Calculations on tetragonal Zr2Ni9Ga (space group P4/mmm, #123) with DFT-r2SCAN yield an average volume of zirconium atoms by Bader partitioning of 11.9 Å^3, an average volume of nickel atoms by Bader partitioning of 12.4 Å^3 and an average volume of gallium atoms by Bader partitioning of 11.2 Å^3.
With DFT-r2SCAN, we obtain for Ag5Au4Zn4 (space group I4/m) an average volume of silver atoms by Bader partitioning of 16.6 Å^3, an average volume of gold atoms by Bader partitioning of 19.8 Å^3 and an average volume of zinc atoms by Bader partitioning of 12.4 Å^3.
With DFT-r2SCAN, we obtain for orthorhombic Cu6AlSi (space group Pmm2, #25) an average volume of copper atoms by Bader partitioning of 12.4 Å^3, an average volume of aluminum atoms by Bader partitioning of 7.0 Å^3 and an average volume of silicon atoms by Bader partitioning of 13.3 Å^3.
Calculations on cubic Sc4PtGa12 (space group Im-3m, #229) with DFT-r2SCAN yield an average volume of scandium atoms by Bader partitioning of 11.8 Å^3, an average volume of platinum atoms by Bader partitioning of 23.3 Å^3 and an average volume of gallium atoms by Bader partitioning of 18.2 Å^3.
With DFT-r2SCAN, we obtain for tetragonal Ba2NiPt4Ge3 (space group P-4m2, #115) an average volume of barium atoms by Bader partitioning of 23.3 Å^3, an average volume of nickel atoms by Bader partitioning of 13.8 Å^3, an average volume of platinum atoms by Bader partitioning of 23.7 Å^3 and an average volume of germanium atoms by Bader partitioning of 16.5 Å^3.
With DFT-r2SCAN, we obtain for monoclinic Cu5Zn2Ga2 (space group C2/m, #12) an average volume of copper atoms by Bader partitioning of 12.7 Å^3, an average volume of zinc atoms by Bader partitioning of 13.3 Å^3 and an average volume of gallium atoms by Bader partitioning of 14.3 Å^3.
With r2SCAN+rVV10, we obtain for TlGa3I8 (space group C2/m) an average volume of thallium atoms by Bader partitioning of 35.9 Å^3, an average volume of gallium atoms by Bader partitioning of 18.8 Å^3 and an average volume of iodine atoms by Bader partitioning of 49.6 Å^3.
Calculations on monoclinic ordered IrSn0.75Ge0.25 (space group Pm, #6) with DFT-r2SCAN yield an average volume of iridium atoms by Bader partitioning of 20.9 Å^3, an average volume of tin atoms by Bader partitioning of 16.7 Å^3 and an average volume of germanium atoms by Bader partitioning of 14.1 Å^3.
With r2SCAN+rVV10, we obtain for trigonal RhSeCl (space group P3m1, #156) an average volume of rhodium atoms by Bader partitioning of 14.8 Å^3, an average volume of selenium atoms by Bader partitioning of 23.6 Å^3 and an average volume of chlorine atoms by Bader partitioning of 23.5 Å^3.
Calculations on tetragonal BaMgZnSi2 (space group I-4m2, #119) with DFT-r2SCAN yield an average volume of barium atoms by Bader partitioning of 25.9 Å^3, an average volume of magnesium atoms by Bader partitioning of 6.8 Å^3, an average volume of zinc atoms by Bader partitioning of 18.6 Å^3 and an average volume of silicon atoms by Bader partitioning of 29.5 Å^3.
With r2SCAN+rVV10, we obtain for La5AsSe4 (space group I4/mmm) an average volume of lanthanum atoms by Bader partitioning of 23.4 Å^3, an average volume of arsenic atoms by Bader partitioning of 34.8 Å^3 and an average volume of selenium atoms by Bader partitioning of 33.0 Å^3.
Calculations on orthorhombic Sr2AgZn3 (space group Imm2, #44) with DFT-r2SCAN yield an average volume of strontium atoms by Bader partitioning of 20.8 Å^3, an average volume of silver atoms by Bader partitioning of 31.2 Å^3 and an average volume of zinc atoms by Bader partitioning of 26.7 Å^3.
Calculations on trigonal Pt3Rh2Se10 (space group P-3m1, #164) with r2SCAN+rVV10 yield an average volume of platinum atoms by Bader partitioning of 17.8 Å^3, an average volume of rhodium atoms by Bader partitioning of 15.6 Å^3 and an average volume of selenium atoms by Bader partitioning of 21.9 Å^3.
With DFT-r2SCAN, we obtain for orthorhombic Ni14IrZn (space group Amm2, #38) an average volume of nickel atoms by Bader partitioning of 10.7 Å^3, an average volume of iridium atoms by Bader partitioning of 16.0 Å^3 and an average volume of zinc atoms by Bader partitioning of 9.9 Å^3.
Calculations on Sc4AlSnN (space group Cmcm) with DFT-r2SCAN yield an average volume of scandium atoms by Bader partitioning of 12.3 Å^3, an average volume of aluminum atoms by Bader partitioning of 37.1 Å^3, an average volume of tin atoms by Bader partitioning of 40.2 Å^3 and an average volume of nitrogen atoms by Bader partitioning of 14.0 Å^3.
With DFT-r2SCAN, we obtain for monoclinic Ba4Cu2O7 (space group P21/c, #14) an average volume of barium atoms by Bader partitioning of 23.3 Å^3, an average volume of copper atoms by Bader partitioning of 9.9 Å^3 and an average volume of oxygen atoms by Bader partitioning of 13.6 Å^3.